Computed values

When Cd₂Zn₃Hg₃S₂Te₆ (C2) is calculated with TPSSh (remark: doubtful: it includes the strain energy of another functional's geometry), the energy relative to the composition-weighted average of CdHg₃STe₃ and CdZn₃STe₃ in their Pmm2 forms is 1.368 meV per atom.